[HSE] bixbyite diindium trioxide (space group Ia-3), Os substitutional on In, charge +2, spin 3/2, on the In site with 6 O at a mean 2.18 Å, about S6 symmetry, nucleus: Os with 6 O at 1.97 to 1.98 Å, part of the defect and with the most spin (remark: transition-metal guests' couplings missed their lab check; much of the isotropic part may be the PAW potential's error; the PAW potential made test molecules' isotropic parts too large; the orbital term is left out, and may be large; the isotropic part lacks core polarization; in a test radical the isotropic part was over 25% off the all-electron value): principal ¹⁸⁹Os hyperfine coupling constant (smallest in magnitude) = -275 MHz, ¹⁸⁹Os A-tensor principal component (middle by magnitude) = -283 MHz, largest-magnitude principal value of the ¹⁸⁹Os hyperfine tensor = -283 MHz